Simulation summary

According to HSE06, Rh on Si's site in diamond cubic Si in Fd-3m (charge 0, spin 1/2, about C3v symmetry, nucleus: Si with 1 Rh at 2.34 Å and 3 Si at 2.34 Å, with the most spin) (remark: sensitive to the k-mesh; the isotropic part lacks core polarization) has an isotropic ²⁹Si hyperfine coupling a of -91.7 MHz and an axial ²⁹Si hyperfine coupling b (A∥ = a + 2b) of -28.0 MHz.